According to r²SCAN+rVV10, the reaction Cl* + MoOCl4 → MoOCl5* (bound by one of its O in the place of that Cl) on surface-chlorinated (1̄11)-oriented monoclinic HfO₂ carrying 2.3 terminally bound and 6.9 bridge-bonded Cl per nm² (in-plane cell area 1.31 nm²) (remark: includes the strain of a crowded layer) has a length of the new Mo-Cl bond in the product of 2.32 Å and a length of the new O-Hf bond in the product of 2.14 Å.